formula & space group & system & method & remark & result \\
\hline
single Au adatom at a close-packed step on vicinal Pt(100) & - & - & transition-state theory on RPBE with r²SCAN+rVV10's prefactor & the same calculation in r2SCAN+rVV10 missed its lab check on barriers; the prefactor is assumed, and may be tenfold off & exchange-mediated step-descent rate per path, 25 °C 3.1e-08 s⁻¹; exchange-mediated step-descent rate per path, 100 °C 0.00030 s⁻¹; exchange-mediated step-descent rate per path, 250 °C 10 s⁻¹; exchange-mediated step-descent rate per path, 400 °C 3300 s⁻¹ \\
aqueous-phase B–N bond cleavage of B(NH2)2–NHB(NH2)2 by molecular HF (cluster model of boron nitride) & - & 3 additional explicit water molecules, 1 M etchant, associative mechanism & DLPNO-CCSD(T)/CBS//B3LYP-D4 plus ωB97M-V/SMD solvation & this method missed its lab check; the change with temperature is unreliable; probably overstates the barrier, as another protonated group would leave first & log10(k_Eyring/s⁻¹) per bond at 80 °C with 1 mol/L etchant 4.9 \\
outward diffusion of P at the W(110) surface & - & 1.8 P atoms/nm², from its most stable site 2.15 to 4.3 Å deep to that on the surface & RPBE on rescaled rev-vdW-DF2 geometries & not checked against measurements; the saddle leads to a state with a displaced host atom; not the effective barrier, as the route passes a lower minimum that would trap the atom & saddle-point energy relative to the initial site, ZPE not included 0.11 eV \\
2H-molybdenum ditelluride & #194 & lithium interstitial defect (Li_i) & DD-RSH-CAM & a lower state may be missing; this method missed its lab check & most positive stable charge state 1 e; lowest value of q among the stable charge states 0.00 e \\
aqueous species Hf(C6H4O2)(H2O)6²⁺ & - & dodecahedral, singlet, ligand bound by 2 phenolic O; ligand, in any protonation state: catecholate & B3LYP-D4/C-PCM with no outer waters & - & harmonic wavenumber of the highest-frequency mode 3820 1/cm \\
solid Hf(C6H6NO)2(OtBu)2 (C6H6NO has SMILES [O-]Cc1ccccn1) & - & molecular crystal, P21/c symmetry, primitive-cell Z = 8, hypothetical structure with the Ti analogue as template & rev-vdW-DF2 & - & mean Hf-O bond length 2.002 angstrom; mean Hf-N bond length 2.374 angstrom; smallest intermolecular O–H separation 2.24 angstrom; smallest intermolecular C–H separation 2.53 angstrom; shortest intermolecular d(H···H) 2.04 angstrom; smallest intermolecular Hf–C separation 4.29 angstrom \\
hexagonal cadmium selenide & #186 & wurtzite phase, under pure shear stress on the (0001) plane in the [1-100] direction & DFT (r2SCAN) & - & Cauchy shear stress at 21% shear strain 2.10 GPa; Cauchy shear stress at 24.5% shear strain 2.22 GPa; Cauchy shear stress at 28% shear strain 2.28 GPa; Cauchy shear stress at 31.5% shear strain 2.23 GPa; Cauchy shear stress at 35% shear strain 1.94 GPa \\
hexagonal pentatitanium trisilicide & #193 & fluorine interstitial migration & r²SCAN+rVV10 on rescaled r²SCAN geometries & not checked against measurements & classical energy barrier to three-dimensional migration (no ZPE) 4.48 eV; energy barrier to diffusion in 3D with zero-point vibrational energy from r2SCAN 4.48 eV \\
bare α-Al2O3(0001) & - & band of the Al-O stretch of O bonded to Al and Hf (one mode per cell) at the reacting site after the step HfCl3* → HfCl2* + Cl* (earlier: HfCl4 dissociates at its bond to Cl), 1.4 nm² cell & r²SCAN+rVV10 & such values missed their lab check in r2SCAN+rVV10; other bonds also changed, which the equation doesn't show; the product may have lower forms; less sure, as it couples to atoms that were held & ν̃_harm 818 1/cm \\
substitutional Co at the Al site of the Σ5 (310)[001] symmetric tilt grain boundary in CsCl-type IrAl & - & A = 0.85 nm² per solute & RPBE & not checked against measurements & Rice-Wang embrittlement energy per solute atom, signed negative for embrittlers and positive for cohesion enhancers, solute at its lowest-energy site on either fracture surface 0.48 eV \\
hydroxylated monoclinic HfO2(-111), with 2.3 terminal OH and 2.3 bridging OH per nm² & - & O atom (bonded to N, and to Hf of the surface) of intact adsorbed Co(CO)3(NO), coverage 0.76 per nm² & HSE06 ΔSCF on r²SCAN+rVV10 geometries & its lab check passed, but had no case like this; a bond of the surface opens & O 1s BE (vs. E_vac of the adsorbate-free surface, one-point calibration to experiment) 537.62 eV; oxygen 1s core-electron binding energy shift (ΔCEBE) from the same level in the substrate 2.43 eV \\
4H-silicon carbide & #186 & magnesium-hydrogen pair (Mg_Si–H_i), k-type Si site, M = 2 μB (q = +1), M = 1 μB (q = 0), metastable structure at q = +1 & HISS & the carrier moves to other atoms on the way, and a lower barrier may exist; such barriers missed their lab check, and real ones can be far lower & hole capture barrier Eb (classical, CCD, initial charge state q = 0) 0.00 eV; Marcus barrier for hole capture in charge state 0 0.00 eV \\